Simulation summary

When the (11-20) surface of Zn3S2Se (R3m) (3.9-Å-thick slab) is calculated with DFT-PBEsol, the ⟨d_NN⟩ is 2.263 Å, the z_max − z_min of the slab's atomic positions is 2.500 Å and the minimum distance between any two atoms is 2.239 Å.
When the (110) surface of zinc-blende magnesium oxide (4.9-Å-thick slab) is calculated with DFT-PBE, the ⟨d_NN⟩ is 1.920 Å, the z_max − z_min of the slab's atomic positions is 3.169 Å and the minimum distance between any two atoms is 1.888 Å.
When the (100) surface of MgGeO3 (magnesium metagermanate) (C2/m) (11.6-Å-thick slab) is calculated with DFT-PBE, the ⟨d_NN⟩ is 1.882 Å, the z_max − z_min of the slab's atomic positions is 9.928 Å and the minimum distance between any two atoms is 1.759 Å.
We ran DFT-PBEsol on the (010) surface of GeSiC (Imm2) (6.8-Å-thick slab) and found that its ⟨d_NN⟩ is 2.003 Å, its z_max − z_min of the slab's atomic positions is 5.386 Å and its minimum distance between any two atoms is 1.860 Å.
We ran PBE+D3(BJ) on a two-dimensional (2D) nanosheet of GaSe (gallium selenide) (P-6m2) (3L) and found that its ⟨d_NN⟩ is 2.461 Å, its thickness between the outermost atoms is 20.68 Å and its avg. interlayer spacing is 7.933 Å.
We ran DFT-PBEsol on the (11-20) surface of NaMoSO (R3m) (7.6 Å film) and found that its ⟨d_NN⟩ is 2.133 Å, its z_max − z_min of the slab's atomic positions is 7.750 Å and its minimum distance between any two atoms is 1.923 Å.
We ran DFT-PBE on the (110) surface of In2PAs (I-42d) (8.6-Å-thick slab) and found that its ⟨d_NN⟩ is 2.584 Å, its z_max − z_min of the slab's atomic positions is 7.024 Å and its minimum distance between any two atoms is 2.547 Å.
When a two-dimensional (2D) nanosheet of Hf2ZrSeS5 is calculated with DFT-PBEsol, the ⟨d_NN⟩ is 2.539 Å, the thickness between the outermost atoms is 3.088 Å, the lattice parameter along the a axis is 3.626 Å, the cell parameter along the b axis is 18.82 Å, the mean bond length at the Se site for 3-fold coordination is 2.661 Å and the mean bond length at the S site for 3-fold coordination is 2.535 Å.
We ran PBE+D3(BJ) on a two-dimensional (2D) nanosheet of WMoTe4 (Pmn21) (2L) and found that its ⟨d_NN⟩ is 2.740 Å, its thickness between the outermost atoms is 10.99 Å and its avg. interlayer spacing is 6.834 Å.
We ran DFT (LDA) on the (11-20) surface of Fe3CoPtNi (P3m1) (6.0-Å-thick slab) and found that its ⟨d_NN⟩ is 2.352 Å, its z_max − z_min of the slab's atomic positions is 4.021 Å and its minimum distance between any two atoms is 2.278 Å.
When the (11-20) surface of CdHgTe2 (P3m1) (9.1-Å-thick slab) is calculated with DFT (LDA), the ⟨d_NN⟩ is 2.739 Å, the z_max − z_min of the slab's atomic positions is 7.247 Å and the minimum distance between any two atoms is 2.719 Å.
We ran DFT-PBE on the (100) surface of Al2SeS (Pmn21) (7.5 Å film) and found that its ⟨d_NN⟩ is 2.311 Å, its z_max − z_min of the slab's atomic positions is 6.651 Å and its minimum distance between any two atoms is 2.209 Å.
When the (111) surface of vacancy-ordered double perovskite cesium tellurium chloride (12.1-Å-thick slab) is calculated with DFT (r2SCAN), the ⟨d_NN⟩ is 2.802 Å, the z_max − z_min of the slab's atomic positions is 9.040 Å and the minimum distance between any two atoms is 2.547 Å.
When the (100) surface of TiSe (Pnma) (6.4 Å film) is calculated with DFT-PBEsol, the ⟨d_NN⟩ is 2.482 Å, the z_max − z_min of the slab's atomic positions is 6.643 Å and the minimum distance between any two atoms is 2.443 Å.
When the (001) surface of TiGeSi (C2/c) (4.4-Å-thick slab) is calculated with DFT-PBE, the ⟨d_NN⟩ is 2.528 Å, the z_max − z_min of the slab's atomic positions is 2.451 Å and the minimum distance between any two atoms is 2.413 Å.
We ran DFT-PBEsol on the (010) surface of BaNCSCl (P21/m) (6.9-Å-thick slab) and found that its ⟨d_NN⟩ is 1.960 Å, its z_max − z_min of the slab's atomic positions is 5.170 Å and its minimum distance between any two atoms is 1.184 Å.